According to DFT-r2SCAN, Sm2RuGe (Amm2) (remark: 4f moments left out) has a magnetic moment per atom of 0.00 μ_B/atom.

According to DFT-r2SCAN, a (0001)-oriented surface of CaLaBiO2F4 (P3m1) (remark: may be polar) has a surface energy σ of 0.65 J m-2.

According to HSEsol, orthorhombic Sr2ScGaO5 has a magnetic moment per atom of 0.00 μ_B/atom.

At the r²SCAN+rVV10 level, a neutral Mg vacancy in Mg3Se2S (I-4m2) (Mg-rich) shows a ΔEf of 5.77 eV.

At the HSE06 with spin-orbit coupling where it matters, over all directions level, Sr2Be(SO4)(OH)2F2 (C2) shows an average electron effective mass of 0.53 m₀.

At the DFT-r2SCAN level, MoRe2PtC2 (P-6m2) shows a magnetic moment per atom of 0.00 μ_B/atom.

According to DFT-r2SCAN, Nb3Rh2B4 (Immm) has a magnetic moment per atom of 0.00 μ_B/atom.

According to DFT-HSE06, Gd3Y5O12 (P1) has a calculated electronic band gap of 5.40 eV.

At the DFT-r2SCAN level, BaCe2Ir5 (R-3m) (spin polarization neglected) shows a V/N of 25.9 Å³/atom.

At the DFT-r2SCAN level, Hf3Si2N2 (P63/mmc) shows a formation energy from the elements of -1.06 eV per atom.

At the HSEsol level, Ca36RhN11Te18 (P321) shows a calculated electronic band gap of 2.16 eV.

According to r²SCAN+rVV10, ThNi3 (Pmma) has a calculated electronic band gap of 0.00 eV.

According to DFT-r2SCAN, Cu2CdGeO4 (P2/c) has a formation energy from the elements of -1.18 eV per atom.

Experiment gives Hf3N4 (phase not stated) a bulk modulus of 227 GPa. According to DFT-r2SCAN, Hf3N4 (Cmcm) has a B0 of 250 GPa.

According to DFT-r2SCAN, Ti4AlPbC2 (P63/mmc) has a rigidity modulus of 93 GPa and a Young's modulus of 228 GPa.

According to r²SCAN+U, CdNi12O6(OH)10F4 (C2/m) has a B0 of 89 GPa.

At the r²SCAN+U level, Ag3NiF6 (P21/c) shows a B0 of 77 GPa.

According to r²SCAN+U, trilithium vanadate (I-42m) has a ρ of 2.69 g/cm^3 and an energy above the convex hull of competing phases of 17 meV/atom.

According to DFT-r2SCAN, Tl4CaU3O12 (Im-3m) has a V/N of 16.3 Å³/atom.

According to DFT-r2SCAN, MoTe (P63/m) has a V/N of 43.8 Å³/atom.

At the DFT-r2SCAN level, MnSi62S (R3m) shows a formation energy from the elements of 0.02 eV per atom.

According to r²SCAN+rVV10, Ca8Cd2As2S7 (R-3m) has a rigidity modulus of 40 GPa and a Young's modulus of 99 GPa.

At the RPBE level, a (101)-oriented surface of ZrFeSi (Pnma) shows a DFT (RPBE) adsorption energy for N* of -1.30 eV.

According to r²SCAN+rVV10, CsTaMoSe2S2 (Pmm2) (spin polarization neglected) has a calculated minimum direct band gap of 1.44 eV.

At the DFT-r2SCAN level, HfTa3Si2 (Cmmm) shows an average energy of a set of vacancies of 2.74 eV.

At the LAK level, Be22Al3Si24P47 (P2) shows a magnetic moment per atom of 0.00 μ_B/atom.

At the DFT-r2SCAN level, Nb2WRe5N12 (P321) shows a formation energy from the elements of -0.41 eV per atom.

According to DFT-r2SCAN, Ba8Ge19WSi12O72 (Pm) has a V/N of 13.6 Å³/atom.

According to DFT-r2SCAN, YCuSb (P63/mmc) has a formation energy from the elements of -0.87 eV per atom.

At the r²SCAN+rVV10 level, K2LaCo4Ge4 (I4/mmm) shows a V/N of 19.9 Å³/atom.

According to r²SCAN+D4, Ra5Hg3Sb (Cmcm) has a V/N of 42.5 Å³/atom.

At the DFT-r2SCAN level, a (111)-oriented surface of monoclinic double perovskite Sr2SmNbO6 shows a surface energy σ of 1.06 J m-2.